compound & space group & case & theory & remark & result \\
\hline
L12 Ti$_{3}$Hg & - & (110) face, top layer TiHg, then 2 Ti & r2SCAN & - & workfunction 3.85 eV \\
GST-124 & R3m, No. 160 & V$_\text{Te}$ center, Wyckoff position 3a at (0, 0, 0.11), chemical potentials most favourable to the defect & r2SCAN+rVV10 with HSE06 band edges & further charges may be stable & E$_{form}$ (E$_{F}$ at midgap) 1.09 eV \\
magnesium cobalt sulfide & Fd$\bar{3}$m, No. 227 & (100) face, top layer half a layer of Mg, then 2 S, from the bulk band edges & HSE06 & - & electron affinity (EA) 4.87 eV \\
zinc monosulfide & P6$_{3}$mc, No. 186 & (11$\bar{2}$0) face, top layer ZnS, then ZnS & r2SCAN & - & isotropic part of the surface stress tensor (positive for tension) 0.2 N/m \\